Simulation summary

compound & symmetry & functional & result \\
\hline
W$_{2}$CrCuO$_{8}$ & C2/c, monoclinic & r²SCAN+U shifted to the HSE06 gap & index of refraction along b at a wavelength of 589 nm 3.13; refractive index at 17° from [001] at a wavelength of 589 nm 3.47; RI at 589 nm (vibration direction 16° from a) 3.95 \\
double perovskite Ca2FeWO6 & P21/c & r²SCAN+U & energy above the convex hull 0.0 meV/atom; ρ 5.85 g/cm3 \\